First-principles data

tetragonal NiPtAuZn (space group P4/mmm), 1/1 SL | PET-OMat-S (machine-learned potential) | B0: 163 GPa
orthorhombic LaCuInGa2 (space group Imm2) | r2SCAN meta-GGA | volume per atom: 20.7 Å^3/atom
trigonal Mg2Y3Zn (space group P-3m1) | WC | near-Fermi-level density of states (DOS, window half-width ≈ 0.4 eV): 1.013 states/eV per atom
hexagonal MgPtAl (space group P63/mmc) | r2SCAN meta-GGA | near-Fermi-level density of states (DOS, window half-width ≈ 0.4 eV): 0.292 states/eV per atom
hexagonal MoWN2 (space group P-6m2), 2/2 SL | DFT (PBEsol) | volume per atom: 10.0 Å^3/atom
cubic NaCaSb (space group F-43m) | DFT (PBEsol) | mh* (harmonic average over directions): 1.849 m₀
Hf3Zr3MnInBi (space group P-6), 1 + 1 superlattice | MACE-MPA-0 (machine-learned potential) (remark: doubtful: it relaxed to a cell whose proportions differ from the given one's by over 8%) | volume per atom: 21.8 Å^3/atom
Heusler MnCo2Sn | HSE06 hybrid DFT | net magnetization: 1.46 μ_B/atom [expt.: saturation moment per atom 1.27 μB]